First-principles data

Interstitial H (charge 0; spin moment 1 μB; 2.0 Å into the amorphous SiO2 from the interface; nearest its centre are H at 0.0 Å, H at 0.7 Å and O at 2.6 Å) in a stack of SiO2 on (111) silicon was studied in PBEsol on HSE06 geometries (remark: atoms' shifts narrowly missed their lab check; one small model of the interface; a bond of the stack has broken), where its initial-state O 1s binding energy shift due to the defect, for a single atom 3.3 Å from the defect centre equals 0.03 eV, its initial-state Si 2p binding energy shift due to the defect, for a single atom 3.4 Å from the defect centre equals 0.01 eV, its initial-state O 1s binding energy shift due to the defect, for a single atom 3.6 Å from the defect centre equals 0.01 eV, its defect-induced Si 2p BE shift without final-state effects (mean of 2 atoms 3.6 Å from the defect center) equals 0.03 eV, its defect-induced Si 2p BE shift without final-state effects (mean of 2 atoms 3.7 Å from the defect center) equals 0.01 eV and its initial-state O 1s binding energy shift due to the defect, for a single atom 3.7 Å from the defect centre equals 0.01 eV. The reaction F* + H* → HF(g) (recombinative desorption) at the two atoms of one dimer (Ge-F and Ge-H) on H/Ge(001)-(2×1), H-covered everywhere but the reaction site (periodic surface cell, 2.56 nm²) was studied in RPBE//r2SCAN+rVV10 (remark: r2SCAN+rVV10 missed its lab check on barriers), where its activation barrier equals 1.61 eV and its reverse activation barrier measured from the adsorbed final state equals 0.47 eV. A substitutional Co impurity at the Mo site in 2H-MoTe2 (P63/mmc, #194) was studied in DD-RSH-CAM (remark: this charge state isn't settled), where its minimum Co–Te interatomic distance in charge state -2 equals 2.71 angstrom and its Co dopant offset from the lattice site at q = -2 equals 0.05 angstrom. The ligand transfer F* + PCl3 → Cl* + PFCl2, which hands Cl to a top Si atom (originally bonded to 3 O and 1 F) on α-cristobalite SiO2(101) with 4.9 × 10¹⁴ F atoms per cm² (1.63 nm^2 surface supercell) was studied in transition-state theory on ωB97M-V//r2SCAN+rVV10 (remark: r2SCAN+rVV10 missed its lab check on barriers), where its log10(rate/s⁻¹) per free site, from the gas at 1 Torr and 150 °C equals -21.8, its log10(rate/s⁻¹) per free site, from the gas at 1 Torr and 250 °C equals -17.4, its log10(rate/s⁻¹) per free site, from the gas at 1 Torr and 350 °C equals -14.4, its lg(k/s⁻¹) at 150 °C, reactant already adsorbed equals -14.5, its lg(k/s⁻¹) at 250 °C, reactant already adsorbed equals -9.4 and its lg(k/s⁻¹) at 350 °C, reactant already adsorbed equals -6.0. β-Ga2O3 (C2/m) with Ta on 4.17% of the Ga sites (1.6×10²¹ cm⁻³) (periodic array of neutral dopants, site beside 6 O, at the undoped r2SCAN lattice, site symmetry m, no spin-orbit coupling) was studied in r²SCAN (remark: not checked against measurements), where its impurity scattering potential for electrons (rms matrix element times cell volume) at q = 0.67 Å⁻¹ and 1.21 eV from the conduction band edge equals 20 eV Å³. N_O defect near the interface between amorphous Al2O3 and the amorphous InGa3Zn2O8 beneath it (1.1 Å into the amorphous InGa3Zn2O8 from interface 1, at a site bonded to 2 Ga + 1 In, Fermi level at the VBM of amorphous InGa3Zn2O8, against N2 molecules and O2 molecules) was studied in HSE06 (remark: one site in one model; includes a wider rearrangement of the stack; not converged with the cell's size; an unsure charge correction; its depth differs with its charge; not checked against measurements), where its formation energy of the defect with charge q = +4 equals -4.20 eV. An O atom (neighbours Ga at 1.83 Å (which has 4 O), Ga at 1.92 Å (5 O), In at 2.12 Å (6 O); 3.65 Å from the defect) at an O vacancy (charge 0; the missing O was bonded to 1 In and 2 Ga; nearest metals In at 1.2 Å, Ga at 1.6 Å, Ga at 3.2 Å, Ga at 3.3 Å and Ga at 3.4 Å) in a-InGaZnO (In:Ga:Zn = 1:4:1) was studied in LAK on r2SCAN geometries (remark: such values missed their lab check; a learned potential made the glass; includes a lasting rearrangement of the glass), where its oxygen-17 quadrupolar coupling C_Q equals 4.35 MHz and its quadrupolar asymmetry equals 0.61. a Ge dangling bond with mixed back-bonding (two Si, one Ge) near SiO2-covered relaxed Si0.75Ge0.25(001) (0.9 Å into the Si0.75Ge0.25 from interface 1, total charge 0, reaction: Ge• + HCl → Ge-Cl + H) was studied in HISS (remark: one path at one site in one model; the released atom ends up bonded, not free; an end point may not be fully relaxed; the climb out of an intermediate well exceeds this barrier; more than one step, with one saddle converged; the path dips below its start; not checked against measurements), where its activation energy of the forward reaction equals 0.42 eV. a Ge dangling bond with mixed back-bonding (two Si, one Ge) near SiO2-covered relaxed Si0.5Ge0.5(001) (1.4 Å into the Si0.5Ge0.5 from interface 1, total charge 0, reaction: Ge-Cl + H2O → Ge-OH + HCl) was studied in r2SCAN+rVV10 (remark: one path at one site in one model; an end point may not be fully relaxed; not checked against measurements), where its initial state (IS) energy with the noninteracting neutral passivated defect and H2O gas molecule as the reference equals -0.18 eV and its energy of the final state with respect to the neutral passivated site alone and a free H2O molecule equals 0.59 eV. An O atom (bonded to 1 Ga and 2 Zn at 1.82 to 1.95 Å) in amorphous Ga-Zn oxide (Ga:Zn = 2:1) (defect-free, quenched sample 8) was studied in HSE06 on r2SCAN geometries (remark: such values missed their lab check; a learned potential made the glass), where its oxygen-17 quadrupolar coupling C_Q equals 5.10 MHz. Within DD-RSH-CAM, a substitutional Mo impurity at the Ba site in tetragonal BaTiO3 (remark: the perfect host is probably unstable at 0 K) is found to have a configuration-coordinate crossing-point barrier for electron capture by the +4 charge state of 0.18 eV. A substitutional Na impurity at the Ga site in hexagonal GaN (charge -1, Cs but nearly C3v symmetry, local vibrational mode: the 3rd highest of 8, mostly of atoms other than the defect's Na) was studied in HSE06 at r2SCAN's lattice (remark: may lie within the host's longitudinal optical band), where its ν_harm equals 768 1/cm. The Cu-Cu pair (Cu on Mo's site) in Mo (Im-3m) (108-site supercell) was studied in PBEsol on rescaled r2SCAN geometries (remark: not checked against measurements; only an order of magnitude, with no vibrational entropy), where its base-10 logarithm of the mass-action constant for pair formation at 100 °C (dilute solution, concentrations per host atom) equals 3.5 and its base-10 logarithm of the mass-action constant for pair formation at 400 °C (dilute solution, concentrations per host atom) equals 2.2. Within r²SCAN, vacancy-assisted Cd migration in Au (Fm-3m, #225) (on the Au sublattice, in a pair with one Au vacancy) (remark: this method missed its lab check on differences between solutes) is found to have a diffusion activation energy at the equilibrium vacancy concentration of 0.87 eV and a diffusion activation energy at constant vacancy concentration of 0.44 eV. Within r2SCAN+rVV10, wurtzite Zn0.67Mg0.33O with 8.33% of the anions replaced by S (cell relaxed to zero stress, single Zn32Mg16O44S4 SQS, all units switched together via the layered hexagonal phase) (remark: this method missed its lab check; real films switch at far lower fields) is found to have an E_c (intrinsic, max. path slope, forward) of 15.4 MV/cm and a backward intrinsic coercive field (maximum-slope estimate from the switching path) of 14.4 MV/cm. A substitutional Ag impurity at the Ti site in tetragonal SrTiO3 (charge -1, spin 1, about C1 symmetry, nucleus: Ti with 6 O at 1.88 to 2.05 Å, 3.93 Å from the atom with the most spin, mean of 2 alike) was studied in PBEsol on HSE06 geometries (remark: hardly checked against measurements for such a metal; some of the distortion may be the host's own), where its isotropic HFCC of titanium-47 equals -4.13 MHz and its ⁴⁷Ti anisotropic hyperfine coupling b (A∥ = a + 2b) equals -1.18 MHz. Within r2SCAN+rVV10, a short-circuited Mo(110)/wurtzite Al0.67Sc0.33N(0001)/Mo(110) capacitor (8 cation planes thick, ordered alloy with zigzag chains of the rarer cation, bcc Mo strained to fit the film, abrupt single-domain model, with W in place of the metal of the electrode's first plane at its top interface, polarized away from the top interface) (remark: not checked against measurements) is found to have a fraction of the bulk out-of-plane polarization retained at the center of the film of 103 %. Within PBEsol on HSE06 geometries, a substitutional Ni impurity at the Ti site in rutile TiO2 (P42/mnm, #136) (charge -2, spin 1, about D2h symmetry, nucleus: Ni with 6 O at 2.04 to 2.05 Å, part of the defect and with the most spin) (remark: transition-metal guests' couplings missed their lab check; the orbital term is left out, and may be large) is found to have a ⁶¹Ni anisotropic hyperfine interaction constant b (A_∥ = a + 2b) of -5.47 MHz. Within HSE06, a substitutional Li impurity at the Zn site paired with a substitutional S impurity at the O site in wurtzite ZnO (charge 0, spin 1/2, about Cs symmetry, nucleus: Zn with 3 O at 1.93 to 1.95 Å and 1 S at 2.30 Å, 2.3 Å from the atom with the most spin) (remark: this charge is never the stable one; the isotropic part lacks core polarization) is found to have a ⁶⁷Zn isotropic hyperfine interaction A_iso of -14.4 MHz and an axial component (A∥ − A_iso)/2 of the ⁶⁷Zn hyperfine tensor of 2.19 MHz. Within r²SCAN, interstitial Na in the Si4O5N2/Si(001) interface region (1.4 Å into the amorphous Si4O5N2 from interface 2, bonded to 6 O at charge +1) (remark: one site in one model; shallow levels aren't counted) is found to have a stable charge state throughout the Si band gap of 1 e. atomic Cl on the Si-terminated C49-TiSi2(021) surface (axes a < c < b, 1.2 Cl atoms/nm², most stable site) was studied in rev-vdW-DF2 (remark: the real surface would probably be partly covered by its own adatoms), where its height of Cl relative to the top atomic plane of the clean surface equals 1.19 angstrom, its Cl–Si nearest-neighbour distance equals 2.17 angstrom, its Cl–Ti nearest-neighbour distance equals 2.58 angstrom and its q_Bader(Cl) equals -0.72 e. Within harmonic transition-state theory on rev-vdW-DF2, SiH3CH3* ⟶ SiH2CH3* + H* on a 8.8 nm⁻² Cl-precovered, Si-terminated RhSi(011) surface (MnP type, b < a < c) (cell cross-section 1.58 nm^2) (remark: this method missed its lab check on clean surfaces' barriers; may be too fast, as any rise to the separated fragments isn't counted) is found to have a log10 of the reverse rate constant in s⁻¹ at 300 °C, per site at unit coverages of 5.2. Within HSE06 on r2SCAN geometries, an O atom (bonded to 3 In; 2.59 Å from the defect) at interstitial H (charge -1; as H on metal; nearest metals In at 1.9 Å, In at 1.9 Å, Zn at 2.3 Å, In at 2.7 Å and Ga at 3.3 Å) in a-InGaZnO (In:Ga:Zn = 3:2:1) (remark: such values missed their lab check; a learned potential made the glass; usually not the lowest form at this charge) is found to have an oxygen-17 quadrupolar coupling C_Q of 5.81 MHz. Within HISS, C on a lattice site paired with an interstitial Cl atom in diamond cubic Si (total spin moment of 0 μB in the +1 charge state and 1 μB in the 0 charge state) is found to have a mass-weighted atomic displacement between the relaxed +1 and 0 charge states of 1.78 amu^½ Å and a max. atomic displacement, +1/0 of 0.23 angstrom.